Calculated properties

formula, system, functional, remark, result
cluster of 3 In atoms on Ru(0001), "lowest-energy structure found, unreacted with the surface", RPBE, the same calculation in r2SCAN+rVV10 missed its lab check, energy gain per atom on clustering of isolated adatoms (positive if clustering is favourable) 0.04 eV; dissociation energy for loss of one atom as an isolated adatom 0.11 eV; energy released per atom on forming the adsorbed cluster from free gas-phase atoms (positive if exothermic) 2.74 eV
titanium cluster (n = 2) on a bare MgO(100) substrate, "lowest-energy structure found, unreacted with the surface", DFT (PBEsol), the same calculation in r2SCAN+rVV10 missed its lab check, "energy gain per atom on clustering of isolated adatoms (positive if clustering is favourable) 1.04 eV; dissociation energy for loss of one atom as an isolated adatom 2.09 eV; E_f/atom, referenced to the bulk metal 2.85 eV; energy released per atom on forming the adsorbed cluster from free gas-phase atoms (positive if exothermic) 2.97 eV"
"a 2-atom Sb cluster on Si(111), with one CH3 on each top Si atom", "lowest form found, unreacted with the surface", DFT (PBEsol), the same calculation in r2SCAN+rVV10 missed its lab check, energy gain per atom on clustering of isolated adatoms (positive if clustering is favourable) 1.74 eV; dissociation energy for loss of one atom as an isolated adatom 3.48 eV; energy released per atom on forming the adsorbed cluster from free gas-phase atoms (positive if exothermic) 1.79 eV
5 Ir atoms clustered on an α-cristobalite SiO2(101) surface having 4.9 single surface hydroxyls (one OH per Si) per nm², "lowest-energy structure found, unreacted with the surface", DFT (PBEsol), the same calculation in r2SCAN+rVV10 missed its lab check; may include a change of the surface itself; rests on an intact structure that is metastable against reacting with the surface; the flat form isn't level, "energy gain per atom on clustering of isolated adatoms (positive if clustering is favourable) 2.60 eV; dissociation energy for loss of one atom as an isolated adatom 2.93 eV; E_f/atom, referenced to the bulk metal 3.66 eV; energy released per atom on forming the adsorbed cluster from free gas-phase atoms (positive if exothermic) 4.71 eV; fragmentation energy, N → 3 + 2 atoms, both fragments adsorbed 4.51 eV"
"supported Al_6 cluster on bare θ-TaN(0001), Ta-terminated", "lowest-energy structure found, unreacted with the surface", DFT (PBEsol), the same calculation in r2SCAN+rVV10 missed its lab check, "energy gain per atom on clustering of isolated adatoms (positive if clustering is favourable) 0.64 eV; E_f/atom, referenced to the bulk metal -0.91 eV; energy released per atom on forming the adsorbed cluster from free gas-phase atoms (positive if exothermic) 4.72 eV; fragmentation energy, N → 3 + 3 atoms, both fragments adsorbed 1.40 eV"
cluster of 4 Au atoms on a WSe2 monolayer, "lowest-energy structure found, unreacted with the surface", rev-vdW-DF2, the same calculation in r2SCAN+rVV10 missed its lab check, "energy gain per atom on clustering of isolated adatoms (positive if clustering is favourable) 1.20 eV; dissociation energy for loss of one atom as an isolated adatom 1.96 eV; E_f/atom, referenced to the bulk metal 1.31 eV; energy released per atom on forming the adsorbed cluster from free gas-phase atoms (positive if exothermic) 2.06 eV; fragmentation energy, N → 2 + 2 atoms, both fragments adsorbed 1.09 eV"
a 6-atom Rh cluster on Rh(111), "lowest form found, unreacted with the surface", RPBE, the same calculation in r2SCAN+rVV10 missed its lab check; its magnetic state differs between methods, "energy gain per atom on clustering of isolated adatoms (positive if clustering is favourable) 0.70 eV; dissociation energy for loss of one atom as an isolated adatom 1.10 eV; E_f/atom, referenced to the bulk metal 0.65 eV; energy released per atom on forming the adsorbed cluster from free gas-phase atoms (positive if exothermic) 4.34 eV; fragmentation energy, N → 4 + 2 atoms, both fragments adsorbed 1.51 eV; fragmentation energy, N → 3 + 3 atoms, both fragments adsorbed 1.42 eV"
Ru_2 on unpassivated Ge(100) p(2×2) (buckled-dimer reconstruction), "lowest-energy isomer located, incl. any surface reaction", rev-vdW-DF2, "the same calculation in r2SCAN+rVV10 missed its lab check; an atom lies within the surface; includes the cost of raising sunken adatoms to the surface; it reacts with the surface, and a lower structure may well be missing", energy gain per atom on clustering of isolated adatoms (positive if clustering is favourable) 0.93 eV
cluster of 6 Mn atoms on Cu(111), "lowest-energy structure found, unreacted with the surface", RPBE, the same calculation in r2SCAN+rVV10 missed its lab check, "energy gain per atom on clustering of isolated adatoms (positive if clustering is favourable) 0.35 eV; dissociation energy for loss of one atom as an isolated adatom 0.61 eV; energy released per atom on forming the adsorbed cluster from free gas-phase atoms (positive if exothermic) 2.39 eV; fragmentation energy, N → 4 + 2 atoms, both fragments adsorbed 1.10 eV; fragmentation energy, N → 3 + 3 atoms, both fragments adsorbed 1.00 eV"
cluster of 5 Cu atoms on Pt(111), "lowest-energy structure found, unreacted with the surface", r²SCAN+rVV10, this method missed its lab check; the program warned about an electronic state, "energy gain per atom on clustering of isolated adatoms (positive if clustering is favourable) 0.23 eV; dissociation energy for loss of one atom as an isolated adatom 0.39 eV; E_f/atom, referenced to the bulk metal 0.18 eV; energy released per atom on forming the adsorbed cluster from free gas-phase atoms (positive if exothermic) 3.96 eV; fragmentation energy, N → 3 + 2 atoms, both fragments adsorbed 0.60 eV"
clean α-MoO3(010) surface with an adsorbed Ru_4 cluster, "lowest-energy structure found, unreacted with the surface", DFT (PBEsol), the same calculation in r2SCAN+rVV10 missed its lab check, "energy gain per atom on clustering of isolated adatoms (positive if clustering is favourable) 0.94 eV; E_f/atom, referenced to the bulk metal 2.05 eV; energy released per atom on forming the adsorbed cluster from free gas-phase atoms (positive if exothermic) 5.72 eV; fragmentation energy, N → 2 + 2 atoms, both fragments adsorbed 0.77 eV"
cluster of 4 Ni atoms on a MoS2 monolayer, "lowest-energy structure found, unreacted with the surface", DFT (PBEsol), the same calculation in r2SCAN+rVV10 missed its lab check, "energy gain per atom on clustering of isolated adatoms (positive if clustering is favourable) 0.11 eV; dissociation energy for loss of one atom as an isolated adatom 0.15 eV; E_f/atom, referenced to the bulk metal 1.30 eV; energy released per atom on forming the adsorbed cluster from free gas-phase atoms (positive if exothermic) 4.15 eV; fragmentation energy, N → 2 + 2 atoms, both fragments adsorbed 0.30 eV"
nickel cluster (n = 2) on a bare AlN(10-10) substrate, "lowest-energy structure found, unreacted with the surface", HSE06+D3(BJ)//r²SCAN+rVV10, the same calculation in r2SCAN+rVV10 missed its lab check; the program warned about an electronic state, energy gain per atom on clustering of isolated adatoms (positive if clustering is favourable) 0.53 eV; dissociation energy for loss of one atom as an isolated adatom 1.07 eV; energy released per atom on forming the adsorbed cluster from free gas-phase atoms (positive if exothermic) 3.02 eV
cobalt cluster (n = 5) on a bare NiAl(110) substrate, "lowest-energy structure found, unreacted with the surface", r²SCAN+rVV10, this method missed its lab check, "energy gain per atom on clustering of isolated adatoms (positive if clustering is favourable) 0.25 eV; dissociation energy for loss of one atom as an isolated adatom 0.39 eV; energy released per atom on forming the adsorbed cluster from free gas-phase atoms (positive if exothermic) 3.89 eV; fragmentation energy, N → 3 + 2 atoms, both fragments adsorbed 0.87 eV"
a 4-atom Cu cluster on bare monoclinic HfO2(-111), "lowest form found, unreacted with the surface", rev-vdW-DF2, the same calculation in r2SCAN+rVV10 missed its lab check, "energy gain per atom on clustering of isolated adatoms (positive if clustering is favourable) 1.07 eV; dissociation energy for loss of one atom as an isolated adatom 1.69 eV; E_f/atom, referenced to the bulk metal 1.27 eV; energy released per atom on forming the adsorbed cluster from free gas-phase atoms (positive if exothermic) 2.33 eV; fragmentation energy, N → 2 + 2 atoms, both fragments adsorbed 0.69 eV"
rhodium cluster (n = 5) on a bare TiC(100) substrate, "lowest-energy structure found, unreacted with the surface", RPBE, "the same calculation in r2SCAN+rVV10 missed its lab check; a larger cell may hold a lower, longer shape; rests on an intact structure that is metastable against reacting with the surface", "energy gain per atom on clustering of isolated adatoms (positive if clustering is favourable) 0.57 eV; dissociation energy for loss of one atom as an isolated adatom 0.75 eV; E_f/atom, referenced to the bulk metal 0.77 eV; energy released per atom on forming the adsorbed cluster from free gas-phase atoms (positive if exothermic) 4.21 eV; fragmentation energy, N → 3 + 2 atoms, both fragments adsorbed 0.76 eV"
a 4-atom Cu cluster on monolayer WS2, "lowest form found, unreacted with the surface", r²SCAN+rVV10, this method missed its lab check, "energy gain per atom on clustering of isolated adatoms (positive if clustering is favourable) 0.87 eV; E_f/atom, referenced to the bulk metal 1.82 eV; energy released per atom on forming the adsorbed cluster from free gas-phase atoms (positive if exothermic) 2.31 eV; fragmentation energy, N → 2 + 2 atoms, both fragments adsorbed 1.67 eV"
cluster of 4 Sn atoms on Ti(0001), "lowest-energy structure found, unreacted with the surface", r²SCAN+rVV10, this method missed its lab check; the slab's magnetism may be an artefact, "energy gain per atom on clustering of isolated adatoms (positive if clustering is favourable) 0.11 eV; dissociation energy for loss of one atom as an isolated adatom 0.14 eV; energy released per atom on forming the adsorbed cluster from free gas-phase atoms (positive if exothermic) 4.42 eV; fragmentation energy, N → 2 + 2 atoms, both fragments adsorbed -0.04 eV"
6-atom Ag cluster on single-layer hexagonal BN, "lowest-energy structure found, unreacted with the surface", DFT (PBEsol), the same calculation in r2SCAN+rVV10 missed its lab check, "energy gain per atom on clustering of isolated adatoms (positive if clustering is favourable) 1.57 eV; E_f/atom, referenced to the bulk metal 1.39 eV; energy released per atom on forming the adsorbed cluster from free gas-phase atoms (positive if exothermic) 1.70 eV; fragmentation energy, N → 4 + 2 atoms, both fragments adsorbed 1.92 eV; fragmentation energy, N → 3 + 3 atoms, both fragments adsorbed 3.00 eV"
graphene with an adsorbed Mn_4 cluster, "lowest-energy structure found, unreacted with the surface", r²SCAN+rVV10, this method missed its lab check, "energy gain per atom on clustering of isolated adatoms (positive if clustering is favourable) 0.88 eV; dissociation energy for loss of one atom as an isolated adatom 1.28 eV; energy released per atom on forming the adsorbed cluster from free gas-phase atoms (positive if exothermic) 1.29 eV; fragmentation energy, N → 2 + 2 atoms, both fragments adsorbed 2.02 eV"
iridium cluster (n = 3) on a bare TiN(111) substrate with an titanium-terminated surface, "lowest-energy structure found, unreacted with the surface", r²SCAN+rVV10, this method missed its lab check; the program warned about an electronic state; the slab's magnetism may be an artefact, energy gain per atom on clustering of isolated adatoms (positive if clustering is favourable) 0.10 eV; dissociation energy for loss of one atom as an isolated adatom 0.24 eV
Al5 cluster on Al(111), "lowest-energy structure found, unreacted with the surface", r²SCAN+rVV10, this method missed its lab check, "energy gain per atom on clustering of isolated adatoms (positive if clustering is favourable) 0.49 eV; dissociation energy for loss of one atom as an isolated adatom 0.72 eV; E_f/atom, referenced to the bulk metal 0.39 eV; energy released per atom on forming the adsorbed cluster from free gas-phase atoms (positive if exothermic) 3.35 eV; fragmentation energy, N → 3 + 2 atoms, both fragments adsorbed 0.93 eV"
a 5-atom Ru cluster on bare rutile TiO2(110), "lowest form found, unreacted with the surface", DFT (PBEsol), the same calculation in r2SCAN+rVV10 missed its lab check; depends on the slab's thickness, "energy gain per atom on clustering of isolated adatoms (positive if clustering is favourable) 1.94 eV; dissociation energy for loss of one atom as an isolated adatom 2.78 eV; E_f/atom, referenced to the bulk metal 2.52 eV; energy released per atom on forming the adsorbed cluster from free gas-phase atoms (positive if exothermic) 5.24 eV; fragmentation energy, N → 3 + 2 atoms, both fragments adsorbed 3.22 eV"
antimony cluster (n = 3) on a bare GaN(10-10) substrate, "lowest-energy structure found, unreacted with the surface", r²SCAN+rVV10, this method missed its lab check, energy gain per atom on clustering of isolated adatoms (positive if clustering is favourable) 0.65 eV; dissociation energy for loss of one atom as an isolated adatom 0.50 eV; energy released per atom on forming the adsorbed cluster from free gas-phase atoms (positive if exothermic) 3.02 eV
a 5-atom Cu cluster on bare TaC(100), "lowest form found, unreacted with the surface", DFT (PBEsol), the same calculation in r2SCAN+rVV10 missed its lab check, "energy gain per atom on clustering of isolated adatoms (positive if clustering is favourable) 0.79 eV; dissociation energy for loss of one atom as an isolated adatom 1.08 eV; E_f/atom, referenced to the bulk metal 0.67 eV; energy released per atom on forming the adsorbed cluster from free gas-phase atoms (positive if exothermic) 3.40 eV; fragmentation energy, N → 3 + 2 atoms, both fragments adsorbed 0.95 eV"
clean α-Al2O3(0001) surface with an adsorbed Mg_2 cluster, "lowest-energy structure found, unreacted with the surface", HSE06+D3(BJ)//r²SCAN+rVV10, the same calculation in r2SCAN+rVV10 missed its lab check, energy gain per atom on clustering of isolated adatoms (positive if clustering is favourable) -0.06 eV; dissociation energy for loss of one atom as an isolated adatom -0.12 eV; energy released per atom on forming the adsorbed cluster from free gas-phase atoms (positive if exothermic) 1.43 eV
a 5-atom Pt cluster on W(110), "lowest form found, unreacted with the surface", DFT (PBEsol), the same calculation in r2SCAN+rVV10 missed its lab check, "energy gain per atom on clustering of isolated adatoms (positive if clustering is favourable) 0.20 eV; dissociation energy for loss of one atom as an isolated adatom 0.34 eV; E_f/atom, referenced to the bulk metal -0.88 eV; fragmentation energy, N → 3 + 2 atoms, both fragments adsorbed 0.54 eV"
"3-atom Sb cluster on the bare (001) surface of tetragonal, β-Mo2N-type W2N", "lowest-energy structure found, unreacted with the surface", r²SCAN+rVV10, "this method missed its lab check; the slab's magnetism may be an artefact; the surface is metastable, as it has a lower form", energy gain per atom on clustering of isolated adatoms (positive if clustering is favourable) -0.82 eV; dissociation energy for loss of one atom as an isolated adatom -0.15 eV; energy released per atom on forming the adsorbed cluster from free gas-phase atoms (positive if exothermic) 4.30 eV
a 2-atom Ru cluster on bare RuAl(110), "lowest form found, unreacted with the surface", r²SCAN+rVV10, this method missed its lab check; the program warned about an electronic state; the slab's magnetism may be an artefact, "energy gain per atom on clustering of isolated adatoms (positive if clustering is favourable) 0.18 eV; dissociation energy for loss of one atom as an isolated adatom 0.35 eV; E_f/atom, referenced to the bulk metal 1.41 eV; energy released per atom on forming the adsorbed cluster from free gas-phase atoms (positive if exothermic) 5.26 eV"
a 2-atom Ag cluster on bare ZrN(100), "lowest form found, unreacted with the surface", r²SCAN+rVV10, this method missed its lab check, "energy gain per atom on clustering of isolated adatoms (positive if clustering is favourable) 0.09 eV; dissociation energy for loss of one atom as an isolated adatom 0.18 eV; E_f/atom, referenced to the bulk metal 0.96 eV; energy released per atom on forming the adsorbed cluster from free gas-phase atoms (positive if exothermic) 2.21 eV"
cluster of 5 Pd atoms on Ta(110), "lowest-energy structure found, unreacted with the surface", RPBE, the same calculation in r2SCAN+rVV10 missed its lab check, "energy gain per atom on clustering of isolated adatoms (positive if clustering is favourable) -0.01 eV; dissociation energy for loss of one atom as an isolated adatom 0.01 eV; energy released per atom on forming the adsorbed cluster from free gas-phase atoms (positive if exothermic) 4.36 eV; fragmentation energy, N → 3 + 2 atoms, both fragments adsorbed 0.07 eV"
cluster of 2 Ag atoms on Mo(110), "lowest-energy structure found, unreacted with the surface", DFT (PBEsol), the same calculation in r2SCAN+rVV10 missed its lab check, "energy gain per atom on clustering of isolated adatoms (positive if clustering is favourable) 0.07 eV; dissociation energy for loss of one atom as an isolated adatom 0.13 eV; E_f/atom, referenced to the bulk metal -0.02 eV; energy released per atom on forming the adsorbed cluster from free gas-phase atoms (positive if exothermic) 3.11 eV"